compound  space group  theory  compression modulus [GPa]
GaCuPdCa  R3m  PET-OMAD-S (machine-learned potential)  53